Calculated properties

compound; space group; system; functional; remark; E_f [eV]
Sr4TaTi3O12; #229; neutral v(Ti), pure-element reservoirs, 40-atom supercell; r2SCAN+rVV10; doubtful: it includes the strain energy of another functional's geometry; 11.27
ordered Sn0.25Ge0.75; #122; neutral H(i), germanium-rich, 32 atoms/cell; PET-OMat-S (machine-learned potential); -; 0.92